Simulation summary

According to r2SCAN+SOC, Zr on the Ta site (15-fold site) in Ta-Ir compound Ta$_{7}$Ir$_{6}$ (R$\bar{3}$m, No. 166) (1 in 28) has a density of electronic states g(E) within roughly 0.4 eV on either side of the Fermi level of 0.764 states/eV per atom.